Calculated properties

- SrZn3Sb3 in R-3, neutral zinc-on-antimony antisite (Zn_Sb), pure-element reservoirs, 28-atom supercell: PET-OMat-S (machine-learned potential) formation energy E_f 0.90 eV
- IrCo4Cu3Al8 in Pmm2, Li substituting for Cu (next to 8 Al, 5 Cu and 1 Ir), 1 in 6: GGA-PBEsol lattice parameter a 2.893 Å, b-axis length 5.783 Å, c 11.65 Å, doped-site bond distance d_avg, averaged over the 14 nearest neighbours 2.737 Å, relative variation of the volume per atom 0.423 %
- CsHSe in P-1, neutral Cs vacancy, 36-atom cell, from the pure elements: HSE (remark: doubtful: it includes the strain energy of another functional's geometry) formation energy E_f 3.99 eV
- CdSnAsP in I2_12_12_1: r²SCAN volume 26.9 A^3/atom
- Li3PTe4 in Pmn21: SOGGA volume 27.8 A^3/atom
- Nb2WCo9 in P4/mmm, neutral W-on-Co antisite (site 1 of 4), 48-atom cell, from the pure elements: GGA-PBEsol formation energy E_f 1.18 eV
- Na3LiC2O6 in P-6m2: r²SCAN volume 11.9 A^3/atom
- TaNbW6 in Pmmm: HSE mean density of states in a window of roughly ±0.4 eV centred on EF 0.343 states/eV per atom
- CrIr4, (110) film, about 8 Å thick ({210} on the underlying cubic axes), with Co for the outermost Ir: r²SCAN (remark: doubtful) workfunction 4.55 eV
- (11-20)-oriented LaYZn2In2 surface in P-3m1, film thickness 4.6 Å: GGA-PBEsol specific surface energy 1.18 J/m2
- H6SeSBr2 in R3m: vdW-DF3-opt1 (remark: doubtful: it relaxed to a cell whose proportions differ from the given one's by over 8%) isotropic shear modulus μ (Hill approximation) 9.14 GPa, Hill Young's modulus EH 23.61 GPa, C11 44.25 GPa, C12 15.11 GPa, C13 14.21 GPa, C33 16.73 GPa
- Sr4Mg3, (110) film, about 9 Å thick, with Zn for the outermost Mg: DFT-LDA (remark: doubtful) mean density of states in a window of roughly ±0.2 eV centred on EF 0.726 states/eV per atom
- CaCoPdGe2 in I-4m2, neutral vacant germanium site (Va_Ge), 25 atoms/cell: optPBE-vdW mean density of states in a window of roughly ±0.4 eV centred on EF 0.705 states/eV per atom, near-EF spin polarization -8.57 %, net magnetic moment of the simulation cell (spin only) 1.073 μB, largest local magnetic moment (spin contribution) 0.758 μB
- MgRu2Al3 in P4/mmm: r²SCAN lattice parameter a 3.072 Å, c 9.362 Å
- Zr4Ag in I4/mmm, cadmium dopant on a silver site (Cd_Ag), sublattice concentration 1/5: r²SCAN mean density of states in a window of roughly ±0.4 eV centred on EF 0.962 states/eV per atom
- Ca2IrPd3Sn4 in P-4m2, bismuth dopant on a tin site (Bi_Sn) (site 1 of 3), sublattice concentration 1/16: r²SCAN mean density of states in a window of roughly ±0.4 eV centred on EF 0.448 states/eV per atom